Calculations on Ti2GaC (space group R3m) with hybrid DFT (HSE06) yield a density of states within about 0.2 eV of the Fermi energy of 0.219 states/eV per atom and an average Fermi velocity of 6.049 10⁵ m/s.
With DFT (r2SCAN), we obtain for Li3HF2 (space group Immm) a wavenumber of the lowest-lying optical phonon at the Brillouin zone centre (negative if imaginary) of 240.3 cm⁻¹, a mean electronic dielectric constant ε_∞ of 2.332 and a directionally averaged long-wavelength refractive index of 1.527.
With DFT-PBEsol, we obtain for TaPO5 (space group P4/nmm) (at 5 GPa) a calculated lowest direct bandgap of 4.263 eV.
Calculations on K2NaIrF6 (space group Fm-3m) with hybrid DFT (HSE06) yield a calculated lowest direct bandgap of 4.585 eV.
With optB88-vdW, we obtain for Al3Ga2As5 (space group R3m) a reciprocal of the direction-averaged inverse hole effective mass of 0.175 m_0.
Calculations on KNaYScS4 (space group P2/m) with DFT-PBEsol yield a wavenumber of the lowest-lying optical phonon at the Brillouin zone centre (negative if imaginary) of 91.29 cm⁻¹, a mean electronic dielectric constant ε_∞ of 5.583 and a directionally averaged long-wavelength refractive index of 2.363.
With hybrid DFT (HSE06), we obtain for MgLaZn (space group P-62m) an average volume per atom of 25.8 Å^3/atom.
With DFT-PBEsol, we obtain for Mg2PdAg (space group Fm-3m) a density of states within about 0.2 eV of the Fermi energy of 0.327 states/eV per atom, an average Fermi velocity of 11.06 10⁵ m/s, a direction-averaged ω_p of 8.148 eV and a ⟨ρλ⟩ (orientational average) of 8.490 10⁻¹⁶ Ω m².